Simulation summary

Crystal  System  Functional  Remark  log10(k/s⁻¹) from the adsorbed state at 250 °C
amorphous SiO$_{2}$ with 4.1 OH/nm²  reaction [C2H3O2]* + Mo(NtBu)2(NMe2)2 → NMe2* + [C2H3O2]Mo(NtBu)2(NMe2) (Mo(NtBu)2(NMe2)2 = bis(tert-butylimido)bis(dimethylamido)molybdenum) at a full inhibitor layer of acetic acid (bound by AcOH + OH* → C2H3O2* + H2O; 3.4 per nm²), less one molecule per cell,, 1.45 nm² slab cell, gas phase at 10 Pa  transition-state theory on optB88-vdW//r²SCAN+rVV10  not checked against measurements; an unconfirmed saddle; one patch of a glass that a learned potential made; the slab has a lower form; with estimated vibrations  3.4